Simulation summary

Q: What does PET-OMat-S (machine-learned potential) give for tetragonal HgZn2PBi (space group P4mm, no. 99) (remark: doubtful: it includes the strain energy of another functional's geometry)?
A: The energy of formation is 0.12 eV per atom.

Task: estimate the LDA (VWN) result for gamma-MoC.
Answer: resistivity times mean free path, ρλ (in the basal plane) 15.48 10⁻¹⁶ Ω m² and resistivity times mean free path, ρλ (along c) 18.85 10⁻¹⁶ Ω m²